Computed values

r2SCAN+rVV10 run on AsH3 adsorbed on the clean Ir(111) surface, coverage 0.98 per nm², intact (remark: at best metastable, as a reacted form is lower in r2SCAN+rVV10) finished: shortest bond from adsorbate As to surface Ir = 2.37 Å, largest change in As–H bond distance upon adsorption = -0.012 Å